compound, symmetry, case, theory, remark, result, measured
BaI2O4, Ccce, -, HSE06, -, theoretical energy band gap 2.17 eV, -
CuGe2PtSr, I-4m2, -, HSE06, -, electronic density of states near the Fermi level (within about 0.2 eV) 0.381 states/eV per atom, -
Br6InMgRb, P312, -, HSE06, -, theoretical energy band gap 4.02 eV, -
As2In3, R-3m, -, r²SCAN, -, volume per atom 24.3 Å³/atom, -
CrNb, Pm-3m, -, r²SCAN, -, electronic density of states near the Fermi level (within about 0.2 eV) 0.862 states/eV per atom; mean magnitude of the group velocity on the Fermi surface 5.429 10⁵ m/s, -
Sc2ZrTiCu8, I4/mmm, on the lattice of Sc2ZrTiAg8, HSEsol, -, theoretical energy band gap 0.00 eV, -
CuTi2V, P42/mmc, -, BEEF-vdW, -, volume per atom 14.7 Å³/atom, -
Cd2Se3TeZn2, R3m, -, PET-OMAD-S (machine-learned potential), -, formation energy per atom -0.53 eV per atom, -
CuS, Fm-3m, -, PBEsol, -, crystal density 5.717 g cm⁻³; nearest-neighbor distance averaged over all atoms 2.403 angstrom; a 4.807 angstrom; average Cu-site bond length (6 nearest neighbors) 2.403 angstrom, "CuS (hexagonal, P63/mmc): density 4.64 g/cm³"
CdMg4SeTe4, I4/mmm, at 4 GPa, r²SCAN, doubtful, static εr 25.4, -
MnTe5, P2/m, -, HSE06, -, theoretical energy band gap 0.00 eV, -
CrCo2Ni2, C2/m, -, LDA, doubtful: it includes the strain energy of another functional's geometry, alloy formation enthalpy from the I4/m parent compounds CrCo4 and CrNi4 35.06 meV/atom, -
Cd7S4SeTe2, Imm2, -, PET-MAD-S 1.6 (machine-learned potential), -, compression modulus 50 GPa, -
GeHf2O8Sn, Cmm2, -, PBEsol, -, formation energy per atom -2.56 eV per atom, -
2H-niobium disulfide, P63/mmc, -, GW (G0W0 from PBE), -, electronic density of states near the Fermi level (within about 0.2 eV) 0.873 states/eV per atom, -
B2PSb, R3m, -, DD-RSH-CAM, -, theoretical energy band gap 0.94 eV, -